* Ba2WO4 [I4/mmm]: r2SCAN elastic shear modulus 60 GPa, Young modulus 155 GPa
* PbMg2As2 [P6_3/mmc, No. 194]: r2SCAN+rVV10 elastic shear modulus 23 GPa, Young modulus 60 GPa
* TaZr6N7 [R-3, No. 148]: r2SCAN elastic shear modulus 156 GPa, Young modulus 393 GPa
* MgS2 [Pnnm, No. 58]: r2SCAN elastic shear modulus 36 GPa, Young modulus 91 GPa
* copper sesquioxide (Cu2O3) [R-3c, No. 167]: r2SCAN+U elastic shear modulus 97 GPa, Young modulus 251 GPa
* Ra2BaCoO6 [P-1, No. 2]: r2SCAN+U elastic shear modulus 23 GPa, Young modulus 60 GPa
* SnPtO4 [Cmmm, No. 65]: r2SCAN elastic shear modulus 74.9 GPa, Young modulus 203 GPa
* VMnO4 [P-1, No. 2]: r2SCAN+U elastic shear modulus 82 GPa, Young modulus 205 GPa
* CoTiB [P-62m, No. 189]: r2SCAN elastic shear modulus 180 GPa, Young modulus 435 GPa
* NaCl-type gallium monotelluride: r2SCAN+rVV10 elastic shear modulus 25 GPa, Young modulus 65 GPa
* DyTlSe2 [R-3m, No. 166]: r2SCAN+rVV10 elastic shear modulus 27 GPa, Young modulus 69 GPa
* Mg2GeSe4 [I-42m, No. 121]: r2SCAN+rVV10 elastic shear modulus 12 GPa, Young modulus 33 GPa